First-principles data

According to r2SCAN, w-GaN with Ca at 12.5% of the metal sites and charge-balancing vacancies at 4.17% of the N sites (cell and ions relaxed to zero stress, single Ga₄₂Ca₆N₄₆ SQS cell) (remark: the same calculation in HSE06 missed its lab check) has a calculated energy band gap (counting any defect levels) of 0.45 eV.
According to HSE06 on r²SCAN+rVV10 geometries, rock salt AlN with Ca on 33.3% of the cation sites and V on 16.7% of the cation sites (stress-free, one quasi-random Al24Ca16V8N48 cell) (remark: this method missed its lab check) has a calculated energy band gap (counting any defect levels) of 2.20 eV.